First-principles data

formula & space group & system & functional & remark & result \\
\hline
monoclinic hafnia & - & tungsten–magnesium defect pair (W$_{Hf}$–Mg$_{Hf}$) & HSE06 & - & binding energy (positive if they attract) (Fermi level at mid-gap) 1.14 eV; binding energy (positive if they attract) (between neutral defects) 4.81 eV \\
cubic strontium ferrate(IV) & - & (110) facet, outermost layer half a plane of O, subsurface SrFeO & r2SCAN & - & surface energy 1.01 J/m² \\
Se$_{0.938}$Fe$_{0.062}$O$_{2}$ & P4$_{2}$/mbc, tetragonal & random substitutional alloy & r2SCAN+rVV10 & The cell didn't keep the structure that is given, since its atoms moved up to 1.2 Å from their sites and it was strained by 5%, so its values are those of a distorted form & mean sizes of spin moments in atomic spheres (Fe) 2.99 μB \\
spinel cobalt rhodite & - & neutral missing cobalt atom (v$_{Co}$), Co-rich growth conditions & r2SCAN+U & - & change of net moment 5 μB \\
MgPd$_{2}$PtO$_{6}$ & Cmmm, orthorhombic & self-trapped hole polaron & r2SCAN & no self-trapped carrier was found & trapping energy 0.00 eV \\
FeNi$_{7}$(111) slab & Fm$\bar{3}$m, cubic & outermost layer FeNi$_{3}$, subsurface 4 Ni and, on the other side, outermost layer 4 Ni, subsurface FeNi$_{3}$ & r2SCAN & - & mean surface energy 2.17 J/m²; mean tensile surface stress averaged over directions 2.3 N/m \\
wurtzite gallium nitride & P6$_{3}$mc, hexagonal & fluorine–lithium defect pair (F$_{i}$–Li$_{Ga}$) & HSE06 & Li_Ga–F_i can rearrange into a lower defect & transition level above valence band (-1/-2) 2.16 eV; transition level below conduction band (-1/-2) 1.03 eV; transition level above valence band (-2/-3) 2.38 eV; transition level below conduction band (-2/-3) 0.82 eV \\
ZnSc$_{2}$O$_{4}$ & Fd$\bar{3}$m, cubic & fluorine atom occupying an oxygen lattice site (F$_{O}$), Δμ at the growth limit of lowest defect ΔH$_{f}$ & r2SCAN with HSE06 band edges & - & formation energy with Fermi level in mid gap -0.31 eV \\